Q: What does DFT-PBE give for Zn5SSe3Te (space group Imm2) (+0.8% biaxial strain in the (001) plane)?
A: The longest Se bond length in the first coordination shell is 2.498 angstrom and the strain perpendicular to the (001) plane is -0.913 %.

Q: What does PET-OMAD-S (machine-learned potential) give for La₂FeTiS₆ (space group Fm-3m) (at p = 4.5 GPa)?
A: The mean atomic volume is 18 Å^3/atom.